{"formula": "Cu2Pd5Ti", "sg": "Pbam, no. 55", "xc": "r²SCAN", "quadrupole coupling size (Cu) [MHz]": 10.1, "highest NQR line (Cu) [MHz]": 5.11}
{"formula": "Ca2KCs3F9", "sg": "P-3m1, no. 164", "xc": "r²SCAN", "quadrupole coupling size (Ca) [MHz]": 0.093, "highest NQR line (Ca) [MHz]": 0.020}